Computed values

When the (110) surface of Pb3Sn2S3Se2 (I4mm) (t_film = 5.9 Å) is calculated with DFT-r2SCAN, the ionisation energy is 4.54 eV.
We ran DD-RSH-CAM on an Ir_{V} center in zircon LuVO4 (1 in every 6 substituted) and found that its calculated E_gap (HOMO-LUMO) is 3.618 eV.
We ran DFT (LDA) on the (010) surface of RuIrCo4 (Amm2) (t_film = 7.8 Å) and found that its net spin moment is 1.13 μB per atom.
We ran DFT-HSE06 on a Va_{Y} (q = 0) center in Mg3Y3PtPd2 (P31m) (54-atom supercell, elemental reference states) (remark: doubtful: it includes the strain energy of another functional's geometry) and found that its defect formation energy is 2.64 eV.
We ran CAM-B3LYP on Sc4InAlN6 (Pmm2) and found that its calculated largest energy gap near the Fermi level is 4.512 eV and its calculated E_gap (HOMO-LUMO) is 4.512 eV.
We ran DFT-r2SCAN on the (101) surface of LaNi4Si2 (I4/mcm) (5.1 Å film) and found that its density of states N(E) averaged over approximately E_F ± 0.2 eV is 0.726 states/eV per atom.
We ran r²SCAN+rVV10 on the (110) surface of Hf3Fe2Cu (P4/mmm) (t_film = 8.7 Å) and found that its density of states N(E) averaged over approximately E_F ± 0.2 eV is 0.728 states/eV per atom.
We ran r²SCAN-L on LuPo (Fm-3m) (remark: doubtful: it includes the strain energy of another functional's geometry) and found that its E_f is -0.72 eV atom⁻¹.